Computed values

| compound | symmetry | theory | ΔHf [eV/atom] |
|---|---|---|---|
| EuGe2 | I4/mmm | DFT (PBEsol) | -0.35 |
| CuPtF6 | R-3, no. 148 | r2SCAN+rVV10 | -1.65 |